{"compound": "bare W(110)", "system": "Si atom (bonded to 2 H, and to 3 W of the surface) of intact adsorbed Si2H6, coverage 0.88 per nm²", "method": "r²SCAN on r²SCAN+rVV10 geometries", "remark": "partly dissociated, with a bond stretched by over 18%; at best metastable, as a reacted form is lower", "Bader charge of Si (ground state) [e]": 1.23, "Bader charge of Si (with the core hole, counting its charge) [e]": 0.22, "adsorbate's gain of Bader electrons with the core hole (which overstates the charge transfer)": 1.37}
{"compound": "clean β-Si3N4(10-10) surface", "system": "surface Si atom (bonded to 3 N, and to Cl of the adsorbate; 0.4 Å above the adsorbate-free surface's top heavy atom; Si-N 1.68 to 1.73 Å, Si-adsorbate Cl 2.20 Å) beside reacted ZrCl4 (split into Cl2Zr (on N and Si) and 2 × Cl (on Si)), coverage = 0.76/nm2", "method": "r²SCAN on r²SCAN+rVV10 geometries", "remark": "other products may be lower", "Bader charge of Si (ground state) [e]": 3.04, "Bader charge of Si (with the core hole, counting its charge) [e]": 2.86}
{"compound": "4H-silicon carbide", "system": "V(Si)-F(C), 4H polytype, charge -3, on the Si site with 4 C at 1.88 to 1.89 Å and the C site with 4 Si at 1.88 to 1.90 Å, atom: Si with 1 F at 1.62 Å and 3 C at 1.83 to 1.88 Å, 1.6 Å from the defect", "method": "r2SCAN", "Bader charge of Si (ground state) [e]": 2.85, "change in the Bader charge of Si (from the perfect crystal) [e]": 0.11}
{"compound": "fluorine-passivated Si(100)-2×1 surface with a single F on every dimer atom", "system": "surface Si atom (bonded to F and 2 Si, and to C of the adsorbate; 1.4 Å below the adsorbate-free surface's top heavy atom; one of 2 alike) beside reacted CF2 (inserted into a surface Si-Si bond), coverage = 0.85/nm2", "method": "r²SCAN on r²SCAN+rVV10 geometries", "remark": "other products may be lower", "Bader charge of Si (ground state) [e]": 1.40, "Bader charge of Si (with the core hole, counting its charge) [e]": 0.43}